rev-vdW-DF2 gives the reaction Ni(tmeda)Cl* → NiCl* + tmeda* on Ni/Si-terminated NiSi(010) (axes b < a < c) (tmeda: tetramethylethylenediamine) (remark: this method missed its lab check; the saddle has no imaginary mode on a rigid slab; the surface itself rearranges) an activation barrier from the adsorbed reactant of 0.33 eV.
rev-vdW-DF2 gives the reaction Al(N(CH3)2)I* → Al(N(CH3)2)* + I* on Al/Cu-terminated θ-CuAl2(101) (remark: this method missed its lab check; the surface itself rearranges) an activation barrier from the adsorbed reactant of 0.32 eV.
r²SCAN+rVV10//rev-vdW-DF2 predicts that the reaction RhCp(CO)2* → RhCp(CO)* + CO* on Rh(211) precovered with 7.9 NH per nm² (simulation cell of 1.78 nm² in the surface plane) (remark: the same calculation in rev-vdW-DF2 missed its lab check on clean surfaces' barriers; an adsorbate's ring lies on the surface, and has nearly left its metal; the barrier may be too high, as the path starts above the reactants' lowest state; the slab's lower magnetic state isn't used) has an activation barrier from the adsorbed reactant of 1.07 eV.
rev-vdW-DF2 predicts that the reaction Al(N(CH3)2)3* → Al(N(CH3)2)2* + N(CH3)2* on Al-terminated RuAl(100) precovered with 1.9 (EtCp) per nm² (simulation cell of 1.61 nm² in the surface plane) (remark: this method missed its lab check on clean surfaces' barriers; the layer rearranges into a higher form than its reference, and a lower one may exist; the layer has a lower arrangement that the search missed; the search may have missed a lower arrangement of the layer) has an activation barrier from the adsorbed reactant of 0.85 eV.
RPBE//rev-vdW-DF2 predicts that *AlH₂(CH₃) → *AlH(CH₃) + *H on NiAl(100) (Al-terminated) has an activation barrier from the adsorbed reactant of 0.36 eV and an energy of the transition state relative to the gas-phase reactant of -1.93 eV.
rev-vdW-DF2 predicts that the reaction cyclo[CH(Si)CHCHCHCH]* → (Cp)* + Si* on Si-terminated Mo5Si3(110) (remark: this method missed its lab check) has an activation barrier from the adsorbed reactant of 0.90 eV.
optB88-vdW//rev-vdW-DF2 predicts that HI(ads) → H(ads) + I(ads) over Mo(110) at 2.9 nm⁻² (CH₃)₃CN precoverage (simulation cell of 1.75 nm² in the surface plane) (remark: the same calculation in rev-vdW-DF2 missed its lab check on clean surfaces' barriers; the saddle is mainly another motion than the bond's breaking) has an activation barrier from the adsorbed reactant of 0.11 eV and a reverse activation barrier from the separately adsorbed products of 2.71 eV.
RPBE//rev-vdW-DF2 predicts that the reaction Ru(tmm)(CO)3* → Ru(CO)3* + tmm* on Ru(0001) precovered with 7.5 CO per nm² (1.59 nm² cell, tmm: trimethylenemethane) (remark: a lower path may have been missed; only an estimate, as no saddle converged; the reactant is unbound in this method, so this means little) has an activation barrier from the adsorbed reactant of 1.33 eV.
optB88-vdW//rev-vdW-DF2 predicts that SiFCH₃* → SiCH₃* + F* on C49 TiSi₂(021) (Si-terminated, a < c < b setting) (remark: the same calculation in rev-vdW-DF2 missed its lab check) has an activation barrier from the adsorbed reactant of 0.61 eV.
RPBE//rev-vdW-DF2 predicts that the reaction Ta((CH3)3CN)(N(CH3)2)3(NH3)* → Ta((CH3)3CN)(HN(CH3)2)(N(CH3)2)2(NH2)* on N-terminated ε-TaN(10-11) (remark: a pose with a barely broken bond is lower; further bonds break past the saddle) has an activation barrier from the adsorbed reactant of 1.02 eV.
optB88-vdW//rev-vdW-DF2 predicts that the reaction HfCpCl3* → HfCl3* + (Cp)* on Si-terminated HfSi(210) (axes b < c < a) (remark: the same calculation in rev-vdW-DF2 missed its lab check; DFT didn't follow the whole path) has an activation barrier from the adsorbed reactant of 0.71 eV and an energy of the transition state relative to the gas-phase reactant of -1.70 eV.
rev-vdW-DF2 gives H elimination from adsorbed cyclo[CH₂CH₂CH₂CHCH] to cyclo[CH₂CH₂CHCHCH]* and H* on the η2-CuAl(001) surface terminated by both Al and Cu (axes b < c < a) (remark: this method missed its lab check) an activation barrier from the adsorbed reactant of 1.05 eV and an energy of the transition state relative to the gas-phase reactant of -0.25 eV.
RPBE//rev-vdW-DF2 gives SiH₂I₂* dissociation into SiH₂I* and I* on Si-terminated CoSi₂(111) with 5.4 preadsorbed Co atoms per nm² (simulation cell of 1.12 nm² in the surface plane) (remark: an adsorbed state may be short-lived; it may split as it lands; the saddle has no imaginary mode on a rigid slab; the barrier may be too low, as DFT didn't follow the whole path; an earlier saddle may be higher) an activation barrier from the adsorbed reactant of 0.16 eV.
RPBE//rev-vdW-DF2 gives formation of cyclo[CH₂CH₂CH₂CH₂CH₂CH]* and H* from cyclo[CH₂CH₂CH₂CH₂CH₂CH₂]* on the Ir(100) facet (remark: the reactant is unbound in this method, so this means little) an activation barrier from the adsorbed reactant of 0.55 eV.
RPBE//rev-vdW-DF2 predicts that the dissociation of surface-bound SiI₂OC(CH₃)(CHC(CH₃)(O)) into surface-bound acetylacetonate (acac) and SiI₂ on Sc/Si-terminated ScSi(010) (axes c < a < b) (acac: acetylacetonate) (remark: only an estimate, as no saddle converged; a reactant or product has no intact minimum; further bonds break past the saddle) has an activation barrier from the adsorbed reactant of 0.26 eV.
RPBE//rev-vdW-DF2 predicts that the Al–F scission step Al(CH₃CH(CH₂)CH₃)2F* → Al(CH₃CH(CH₂)CH₃)2* + F* on the Al-terminated D023 ZrAl₃(110) slab has an activation barrier from the adsorbed reactant of 0.34 eV and an energy of the transition state relative to the gas-phase reactant of -0.07 eV.